Simulation summary

When the (110) surface of Mg5AgSn4 (P4/mmm) (9.4 Å film) is calculated with HSE06 hybrid DFT, the electron work function is 3.83 eV.
When a (110)-oriented surface of Zr4CN (I4_1md) (5.4 Å slab) is calculated with DFT (PBEsol), the electron work function is 3.19 eV.
We ran r2SCAN meta-GGA on a (101)-oriented surface of Zr4RuRh (P4/mmm) (6.2 Å slab) and found that its electron work function is 2.91 eV.
When a (110)-oriented surface of Nb2CrMn (Fm-3m) (10.8 Å slab) is calculated with DFT-LDA, the electron work function is 4.80 eV.
When a (001)-oriented surface of LaCo4B4 (P4_2/n) (3.8 Å slab) is calculated with HISS, the electron work function is 4.14 eV.
We ran HSE06 hybrid DFT on a (010)-oriented slab of SrMg5In6 (~7 Å slab cut parallel to {110} of the tetragonal parent structure, with Ga occupying the outermost In sites) and found that its electron work function is 3.77 eV.
When a (110)-oriented surface of Sc2SbTe (P4/mmm) (11.6 Å slab) is calculated with BEEF-vdW, the electron work function is 3.82 eV.
We ran HSE06 hybrid DFT on a (11-20)-oriented slab of SrPtAs (thickness: approx. 11 Å, indexing: ordered cell, substitution: Ca for outermost Sr) and found that its electron work function is 4.22 eV.
We ran SG4 on the (11-20) surface of Ir (R-3m) (10.8 Å film) and found that its electron work function is 4.87 eV. In the lab, Ir (Fm-3m) shows a work function of 5.67 eV (one particular crystal face).
We ran r2SCAN+rVV10 on a (100)-oriented surface of Ti2In5 (P4/mbm) (14.9 Å slab) and found that its electron work function is 3.95 eV.
We ran DFT (PBEsol) on the (010) surface of SrZnSn2 (P21/m) (6.8 Å film) and found that its electron work function is 4.01 eV.
When a (010)-oriented surface of U2CrN3 (Immm) (3.7 Å slab) is calculated with DFT-LDA, the electron work function is 2.96 eV.
When the (100) surface of LaAu2Ag2 (I4/mmm) (6.0 Å film) is calculated with r2SCAN meta-GGA, the electron work function is 3.53 eV.
When a (010)-oriented slab of Cr2B (dichromium boride) (~7 Å thick) is calculated with HSEsol, the electron work function is 3.91 eV.
We ran r2SCAN+rVV10 on a (100)-oriented surface of Hf2CoSn (P2_1/m) (16.3 Å slab) and found that its electron work function is 4.38 eV.
We ran HISS on a (0001)-oriented slab of Fe2Co3 (film thickness ~10 Å, {111}-oriented with respect to the parent cubic axes) (remark: not the ground state; doubtful) and found that its electron work function is 4.92 eV.
When a (11-20)-oriented surface of CuO2Br (R-3m) (4.7 Å slab) is calculated with DFT-LDA (remark: doubtful), the electron work function is 6.03 eV.
When a (110)-oriented surface of Au2Zn2Al (Cmc2_1) (12.5 Å slab) is calculated with optB88-vdW (remark: doubtful: the cells may differ in a second way, such as a distortion that only some of them made, so their differences needn't come from the stated change), the electron work function is 4.67 eV.
When a (11-20)-oriented surface of La3GeS2 (P-3m1) (10.6 Å slab) is calculated with DFT (PBEsol), the electron work function is 2.97 eV.
When the (001) surface of UWC2 (Pnma) (5.5 Å film) is calculated with DFT (PBEsol), the electron work function is 4.87 eV.
We ran HSE06+D3(BJ) on a sheet of Hf2NbTe6 (C2/m) (2 layers) and found that its electron work function is 4.76 eV.
We ran HSE06 hybrid DFT on the (10-10) surface of Fe2PtNi (R-3m) (5.3 Å film) and found that its electron work function is 4.58 eV.
When a (001)-oriented surface of ScIrGa (Pnma) (7.5 Å slab) is calculated with r2SCAN meta-GGA, the electron work function is 3.51 eV.
We ran WC on a (10-10)-oriented slab of Ca3Mg3In2Ga (approximately 14 Å thick, indexed in the unit cell of the ordered structure) and found that its electron work function is 2.53 eV.
We ran DFT (PBEsol) on a (110)-oriented surface of ScPtPdIn (F-43m) (6.9 Å slab) and found that its electron work function is 4.24 eV.
When a (001)-oriented surface of RhTaO4 (P2/c) (7.7 Å slab) is calculated with DFT (PBEsol), the electron work function is 5.63 eV.
We ran r2SCAN meta-GGA on a (100)-oriented surface of La2Sb (I4/mmm) (6.9 Å slab) and found that its electron work function is 2.74 eV.
We ran HSE06 hybrid DFT on a (11-20)-oriented surface of Ru2Co (P-6m2) (4.0 Å slab) and found that its electron work function is 4.21 eV.
We ran HISS on a (001)-oriented surface of LaRhIn2 (Cmcm) (15.8 Å slab) and found that its electron work function is 4.05 eV.
We ran DFT-LDA on a (100)-oriented surface of SrMg2AuGa (I4mm) (4.4 Å slab) and found that its electron work function is 3.15 eV.
We ran r2SCAN meta-GGA on a (001)-oriented surface of Fe3Pt2Pd (P2/m) (19.6 Å slab) and found that its electron work function is 4.93 eV.
When a (100)-oriented surface of SrAg2GaSi (I4mm) (4.4 Å slab) is calculated with rev-vdW-DF2, the electron work function is 3.78 eV.